At the r²SCAN level, Sc2AgNaS4 (C2/m) shows a computed Eg^dir of 1.77 eV.
At the HSE level, AuAgO2 (P21/c) shows a computed Eg^dir of 2.21 eV, a theoretical density of 9.46 g cm⁻³ and an energy above the convex hull of competing phases of -16 meV/atom.